[GGA-PBEsol] GaCuBe2Te4 [I-42m, tetragonal], I_Te, 1 in 16: calculated widest gap in the density of states around EF = 0.556 eV, calculated occupied-unoccupied gap = 0.000 eV
[r²SCAN] Al4CuIr3 [P4/mmm, tetragonal], neutral N_i, 32-atom cell, from the pure elements: formation energy E_f = 0.72 eV
[AM05] ZnHgSTe [P63mc, hexagonal], I_Te, 1 in 8 (remark: doubtful: it includes the strain energy of another functional's geometry): substitution energy E_sub = 0.26 eV
[r²SCAN] Al2Ga2Mg [I4/mmm, tetragonal], (100) face, 4.1 Å film (remark: doubtful): workfunction = 4.18 eV
[HSE] Hf2Cu2Ga [P4/mbm], (100) surface, 13.0 Å film: calculated energy band gap = 0.00 eV
[GGA-PBEsol] SnCdAsSb [Cc, monoclinic], (010) face, 4.5 Å film: valence band maximum below the vacuum level = 5.05 eV
[PET-OMAD-S (machine-learned potential)] YRhGa [Pnma], (010) surface, 4.3 Å film: specific surface energy = 1.35 J m⁻²
[HISS+SOC] PtCuGa4 [P4/mmm], (101) surface, 6.7 Å film (remark: doubtful): workfunction = 4.36 eV
[r²SCAN] GaAu [P63/mmc, hexagonal], (10-10) face, 10.0 Å film: DOS near EF (about ±0.2 eV) = 0.417 states/eV per atom
[HSE12s+SOC] BiSnIn3 [C2/m, monoclinic], (100) face, 11.4 Å film: DOS near EF (about ±0.2 eV) = 0.383 states/eV per atom
[r²SCAN] Au3ZnPt4 [Fmm2, orthorhombic]: mean bond length at the Au site for 12-fold coordination = 2.835 Å
[r²SCAN] GeSc2Te4 [I-4m2], (100) surface, 5.8 Å film: specific surface energy = 0.20 J m⁻²
[MACE-MPA-0+D3(BJ) (machine-learned potential)] Al2Ga3BAs6 [P1, triclinic], Hg_Al (site 1 of 2), 1 in 4: substitution energy E_sub = 1.56 eV
[r²SCAN] ZrVCo [Imma]: DOS near EF (about ±0.4 eV) = 0.996 states/eV per atom
[r²SCAN] ordered Si0.5Ge0.3125Sn0.1875 [P1, triclinic], neutral v_Si (site 3 of 8), 32-atom cell: mean outward displacement of first-shell atoms from the defect site = -0.615 Å, largest host-atom relaxation distance = 2.402 Å
[r²SCAN+SOC] Zn6Au6Ca [P6/mmm, hexagonal], neutral Zn_Au (15-fold site), 39-atom cell: DOS near EF (about ±0.4 eV) = 0.307 states/eV per atom
[GGA-PBEsol] YScZnIn [F-43m], (110) surface, 7.5 Å film: workfunction = 3.83 eV
[DFT-LDA] Mo3WS6Te2 [Pm, monoclinic], neutral v_Mo (site 3 of 3), 24-atom cell, from the pure elements (remark: doubtful: it includes the strain energy of another functional's geometry): formation energy E_f = 5.27 eV
[GGA-PBEsol] Ga3PtZr4 [Pmm2, orthorhombic]: unit-cell parameter a = 3.801 Å, b lattice parameter = 3.883 Å, c-axis length = 10.22 Å
[GGA-PBEsol] AlP3 [R-3m, rhombohedral], (0001) face, 9.1 Å film: specific surface energy = 0.45 J m⁻²
[r²SCAN] ZnAu5Sb [P4/mmm, tetragonal]: unit-cell parameter a = 4.048 Å, c-axis length = 8.223 Å, density = 14.45 g/cm^3, mean distance to the closest neighbouring atom = 2.866 Å, mean bond length at the Zn site for 12-fold coordination = 2.872 Å
[HSE06+D3] Mo3S5Te [Cm, monoclinic]: mean atomic volume = 19.0 Å³ per atom
[PBEsol+DMFT] MnSi2 [I4/mmm], (001) surface, 7.3 Å film: largest lasting magnetic moment of any d shell in the paramagnetic regime = 0.779 Bohr magnetons, maximum instantaneous local moment of a d shell = 1.959 Bohr magnetons, quasiparticle mass renormalization = 1.996
[r²SCAN-L] MgSc2Zn [P4mm], (110) surface, 8.9 Å film: workfunction = 3.27 eV